First-principles data

We ran DFT-r2SCAN on SnNbS4 (P-6m2) and found that its density of states within about 0.2 eV of the Fermi energy is 0.552 states/eV per atom.
When AuCoRb4C4 (P-3m1) is calculated with DFT-PBEsol, the density of states within about 0.2 eV of the Fermi energy is 0.465 states/eV per atom, the spin polarisation near the Fermi level is -67.14 % and the largest single-site spin moment (m_max) is 0.498 μ_B.